DFT results

At the DFT (r2SCAN) level, a Si dangling bond (backed by three C) near the interface of SiO2 on 4H-SiC(1-100) (0.2 Å into the 4H-SiC from interface 1, total charge 0, reaction: Si• + H2O → Si-OH + H) (remark: one path at one site in one model; the products have a lower arrangement; not checked against measurements) shows a reverse reaction barrier of 0.64 eV and a reaction energy, ΔE of 0.43 eV.

At the hybrid DFT (HSE06) level, a Ge dangling bond (backed by three Ge) near the interface of Al2O3 on Ge(001) (0.6 Å into the Ge from interface 2, the lower (001) face of Ge against Al2O3, total charge -1, reaction: Ge-H + H in a bond of the channel → bare Ge + H2) (remark: one path at one site in one model; the bonds that change differ from those named; the products have a lower arrangement; not checked against measurements) shows a reverse reaction barrier of 1.18 eV and a reaction energy, ΔE of -0.53 eV.

According to r2SCAN+rVV10, the reaction Ta(NMe2)5 → Ta(NMe2)4* + NMe2* (dissociative adsorption) on Al(111) surface, no adsorbates or surface termination groups (1.10 nm² cell) (remark: this method missed its lab check on barriers; a lower path may exist; a structure isn't fully relaxed; the saddle may be that of another motion) has an activation energy of the reverse reaction of 0.19 eV.

At the ωB97M-V//r2SCAN+rVV10 level, the ligand transfer F* + BBr3 → Br* + BFBr2, which hands Br to a top Sc atom (originally bonded to 5 F) on fivefold site of ScF3(100) (1.62 nm² cell) (remark: r2SCAN+rVV10 missed its lab check on barriers; a higher saddle may lie on the way; a lower path may exist; the saddle covers only a later part of the step; the saddle covers only part of the step) shows an E_a,rev (from the adsorbed products) of 1.01 eV.

According to RPBE//r2SCAN+rVV10, the ligand transfer Cl* + Ga(CH3)3 → CH3* + GaCl(CH3)2, which hands CH3 to a top Hf atom (originally bonded to 4 O and 3 Cl) on chlorinated (-111)-oriented slab of monoclinic HfO2 with 9.2 × 10¹⁴ chlorine atoms per cm² (1.31 nm² cell) (remark: r2SCAN+rVV10 missed its lab check on barriers; a far lower form of the product probably exists; a lower path may exist; includes the strain of a crowded layer; the saddle may be that of another motion) has an E_a,rev (from the adsorbed products) of 1.51 eV.

At the hybrid DFT (HSE06) level, a regular Si-N bond near the interface of Si3N4 on the polar faces of Al0.25Ga0.75N (1.1 Å into the amorphous Si3N4 from interface 2, the N face, (000-1), of Al0.25Ga0.75N against Si3N4, total charge 0, reaction: Si-N + H2O → Si-OH + H-N) (remark: one path at one site in one model; the bonds that change differ from those named; an end point may not be fully relaxed; may include a change elsewhere in the stack; more than one step, with one saddle converged; the path dips below its end; not checked against measurements) shows a reverse reaction barrier of 2.05 eV.

At the ωB97M-V//r2SCAN+rVV10 level, the reaction InCH3(g) + H* → InH(CH3)* (insertion in a surface bond) at a surface Al atom on AlN(0001) with adsorbed H (H on three top atoms in four, 1.00 nm² cell) (remark: not checked against measurements; a lower path may exist; other bonds change too) shows an activation energy of the reverse reaction of 1.85 eV.

At the HSE06-D3(BJ)//r2SCAN+rVV10 level, the reaction SiH4(g) + Cl* → SiH3* + HCl(g) (exchange with a surface group; the two bonds swap partners) at a surface Ge atom next to Si on Cl-terminated Si(001)-(2×1) (2.36 nm² cell) (remark: not checked against measurements; a higher saddle may lie on the way; other bonds change too; the saddle covers only a later part of the step; the saddle covers only part of the step) shows an activation energy of the reverse reaction starting from the adsorbed products of 1.19 eV.

According to RPBE//r2SCAN+rVV10, the reaction Cu(acac)2 → Cu(acac)* + acac* (dissociative adsorption) on Ir(111) surface, no adsorbates or surface termination groups (1.02 nm² cell) (remark: r2SCAN+rVV10 missed its lab check on barriers; a higher saddle may lie on the way; a lower path may exist; crowded by its periodic images; the saddle covers only a later part of the step; the saddle covers only part of the step) has an activation energy of the reverse reaction of 0.52 eV.

According to rev-vdW-DF2//r2SCAN+rVV10, the etch step (*N)3Si(NH2) + HCl(g) → (*N)2SiCl(NH2) + *NH (HCl breaking the Si-N back bond) on amorphous Si3N4 with 4.3 NH2 and 4.3 NH per nm² (at a site where one Si atom starts bonded to N at 1.73, N at 1.73, N at 1.79, N at 1.79 Å, 1.16 nm² cell) (remark: r2SCAN+rVV10 missed its lab check on barriers; a higher saddle may lie on the way; its edge-sharing tetrahedra may be unusually reactive; one patch of a glass that a learned potential made; one site of one small amorphous model; the saddle covers only a later part of the step; the saddle covers only part of the step; the surface is metastable, as it has a lower form) has an activation energy of the reverse reaction of 0.02 eV.

According to hybrid DFT (HSE06), an O vacancy near the Al2O3/Ga-terminated GaSb(001) interface (0.2 Å into the amorphous Al2O3 from interface 1, the upper cation-terminated (001) face of GaSb against Al2O3, total charge +1, reaction: H in the O vacancy → the vacancy + H on a nearby anion) (remark: one path at one site in one model; the products have a lower arrangement; not checked against measurements) has a reverse reaction barrier of 0.74 eV and a reaction energy, ΔE of 1.11 eV.

According to HSE06-D3(BJ)//r2SCAN+rVV10, the reaction O-Zr(NMe2)3* + H2O → O-Zr(NMe2)2(OH)* + HNMe2 (co-reactant's ligand exchange; following O-H* + Zr(NMe2)4 → O-Zr(NMe2)3* + HNMe2; the grafted Zr is bonded to one O and two OH of the surface) on hydroxylated hexagonal La2O3(0001), with 10.0 OH per nm² (1.20 nm² cell) (remark: r2SCAN+rVV10 missed its lab check on barriers; a higher saddle may lie on the way; the saddle covers only a later part of the step; the saddle covers only part of the step) has an activation energy of the reverse reaction starting from the adsorbed products of -0.02 eV.

At the rev-vdW-DF2//r2SCAN+rVV10 level, the etch step (*Ge)3GeBr + HF(g) → (*Ge)2GeBrF + *GeH (HF breaking the Ge-Ge back bond) on Ge(111) with a monolayer of Br (one on each outermost Ge atom) (1.25 nm² cell) (remark: r2SCAN+rVV10 missed its lab check on barriers; a higher saddle may lie on the way; other bonds change too; the product probably lies well above its usual form) shows a reverse barrier height of 0.80 eV.

At the RPBE//r2SCAN+rVV10 level, the reaction Ti(OiPr)4 → Ti(OiPr)3* + OiPr* (dissociative adsorption) on pristine anatase TiO2(101) (1.16 nm² cell) (remark: r2SCAN+rVV10 missed its lab check on barriers; a higher saddle may lie on the way; crowded by its periodic images; the saddle covers only a later part of the step; the saddle covers only part of the step) shows an activation energy of the reverse reaction of 0.36 eV.

According to RPBE//r2SCAN+rVV10, the etch step (*Si)(*SiH)Si(OH)2 + H2O(g) + NH3(g) → (*Si)Si(OH)3 + *SiH2 + NH3(g) (H2O breaking the Si-Si chain bond, with NH3 as the proton's relay; once the site has reacted with 1 H2O) on Si(110), with one H on each top Si atom (1.25 nm² cell) (remark: r2SCAN+rVV10 missed its lab check on barriers; a higher saddle may lie on the way; other bonds change too; the saddle covers only a later part of the step; the saddle covers only part of the step) has a reverse barrier from an intermediate of 1.25 eV.

According to RPBE//r2SCAN+rVV10, the reaction AlCl3(g) → AlCl2* + Cl* (dissociative adsorption; AlCl2 goes to the C atom and Cl to the Si atom) at two bonded surface atoms (bare Si and bare C) on otherwise H-covered 4H-SiC(11-20) (1.07 nm² cell) (remark: r2SCAN+rVV10 missed its lab check on barriers; a higher saddle may lie on the way; the saddle covers only a later part of the step; the saddle covers only part of the step) has an activation barrier for the reverse reaction of 0.04 eV.

According to DFT (r2SCAN), a Si dangling bond (backed by three Si) near the interface of SiO2 on Si(001) (model 3) (0.8 Å into the Si from interface 2, total charge 0, reaction: Si• + NH3 → Si-NH2 + H) (remark: one path at one site in one model; the bonds that change differ from those named; the released atom ends up bonded, not free; the products have a lower arrangement; not checked against measurements) has a reverse reaction barrier of 0.75 eV.

At the RPBE//r2SCAN+rVV10 level, the reaction O-In(NMe2)2* + NH3 → O-In(NH2)(NMe2)* + HNMe2 (co-reactant's ligand exchange; following O-H* + In(NMe2)3 → O-In(NMe2)2* + HNMe2; the grafted In is bonded to one O and one OH of the surface) on OH-terminated α-cristobalite SiO2(101) with 4.9 OH nm⁻² as single silanols (1.63 nm² cell) (remark: r2SCAN+rVV10 missed its lab check on barriers; a barrierless path may exist; a higher saddle may lie on the way; a lower path may exist; the saddle covers only a later part of the step; the saddle covers only part of the step; the starting surface has a lower form) shows an E_a,rev (from adsorbed products) of 0.10 eV.

According to HSE06-D3(BJ)//r2SCAN+rVV10, the ligand transfer O* + SOF2 → O-SOF* + F*, which hands F to a top Mg atom (originally bonded to 5 O) on clean (100) surface of MgO (1.41 nm² cell) (remark: not checked against measurements; its electronic state is in doubt; other bonds change too; the saddle may be that of another motion) has an activation energy of the reverse reaction of 0.78 eV.

According to rev-vdW-DF2//r2SCAN+rVV10, the etch step *NbF4 + *F → NbF5(g) (the Nb is an adatom, and takes F from the terrace) on (110) surface of niobium carrying 0.8 F per nm² on the terrace (1.23 nm² cell) (remark: not checked against measurements; a higher saddle may lie on the way; the product is barely a minimum) has an E_a,rev (from the adsorbed products) of 0.00 eV.

At the HSE06-D3(BJ)//r2SCAN+rVV10 level, the etch step *Zr + *OH + HF(g) + NH3(g) → *Zr-F + H2O(g) + NH3(g) (HF turning OH into H2O, with NH3 as the proton's relay) on hydroxylated m-ZrO2(001) with 7.5 bridging OH per nm² (1.07 nm² cell) (remark: not checked against measurements; a higher saddle may lie on the way; a lower path may exist; the saddle covers only a later part of the step; the saddle covers only part of the step) shows a reverse barrier from an intermediate of 0.04 eV.

At the HISS level, an O dangling bond (backed by two Hf) near the interface of amorphous HfO2 on monolayer WSe2 (1.2 Å into the amorphous HfO2 from interface 2, total charge 0, reaction: O-H + H′2 → O-H′ + HH′) (remark: one path at one site in one model; an end point may not be fully relaxed; more than one step, with one saddle converged; not checked against measurements) shows a reverse reaction barrier of 1.19 eV.

According to hybrid DFT (HSE06), Si dangling bond with two Si and one O back bonds near the Si(001)/Al2O3 interface (0.6 Å into the Si from interface 2, the lower (001) face of Si against Al2O3, total charge 0, reaction: Si• + NH3 → Si-NH2 + H) (remark: one path at one site in one model; the bonds that change differ from those named; the released atom ends up bonded, not free; not checked against measurements) has a reverse reaction barrier of 1.03 eV.

At the rev-vdW-DF2//r2SCAN+rVV10 level, the ligand transfer F* + Si(CH3)4 → CH3* + SiF(CH3)3, which hands CH3 to a top Pb atom (originally bonded to 7 F) on β-PbF2(111) slab (1.35 nm² cell) (remark: r2SCAN+rVV10 missed its lab check on barriers; a lower path may exist; a surface atom is also pulled from its site; may include a rearrangement of the surface) shows an E_a,rev (from the adsorbed products) of 1.11 eV.

According to rev-vdW-DF2//r2SCAN+rVV10, the reaction MoO2Cl2 → MoO2Cl* + Cl* (dissociative adsorption) on Ti(0001) surface, no adsorbates or surface termination groups (1.19 nm² cell) (remark: r2SCAN+rVV10 missed its lab check on barriers; a higher saddle may lie on the way; a lower path may exist; its electronic state is in doubt; other bonds change too; r2SCAN+rVV10's magnetism here may be an artefact; the saddle covers only a later part of the step; the saddle covers only part of the step) has an activation energy of the reverse reaction of 0.23 eV.

According to r2SCAN+rVV10, the reaction CH4(g) → CH3* + H* (dissociative adsorption; CH3 goes to the In rest atom and H to the In adatom) at an adatom and the nearest rest atom (bare In and bare In) on In-adatom-stabilized clean InN(0001)-(2×2) surface (1.30 nm² cell) (remark: this method missed its lab check on barriers; its electronic state is in doubt; the path was followed in a higher electronic state) has an activation energy of the reverse reaction of 1.78 eV.

At the r2SCAN+rVV10 level, the reaction O-H* + Ti(NMe2)4 → O-Ti(NMe2)3* + HNMe2 (first ligand exchange) on GaN(0001):OH/H2O (3:1 over the surface Ga atoms) (1.05 nm² cell) (remark: this method missed its lab check on barriers; a higher saddle may lie on the way; other bonds change too; the polar slab has an unscreened field; the saddle covers only a later part of the step; the saddle covers only part of the step; the saddle may be that of another motion) shows an activation energy of the reverse reaction starting from the adsorbed products of 0.45 eV.

At the DFT (r2SCAN) level, an N dangling bond (backed by two Al and one Ga) near the interface of SiO2 on the polar faces of Al0.25Ga0.75N (0.8 Å into the Al0.25Ga0.75N from interface 2, the N face, (000-1), of Al0.25Ga0.75N against SiO2, total charge 0, reaction: N-H → bare N + H on a nearby anion) (remark: one path at one site in one model; the end is hardly a minimum; not checked against measurements) shows a reverse reaction barrier of 0.01 eV and a reaction energy, ΔE of 1.10 eV.

According to HSE06-D3(BJ)//r2SCAN+rVV10, the ligand transfer O* + CCl4 → O-CCl3* + Cl*, which hands Cl to a top Ga atom (originally bonded to 3 O) on adsorbate-free β-Ga2O3(010) (1.37 nm² cell) (remark: not checked against measurements; includes a rearrangement of the surface; its electronic state is in doubt; the path was followed in a higher electronic state; the surface is metastable, as it has a lower form) has an activation energy of the reverse reaction of 2.88 eV.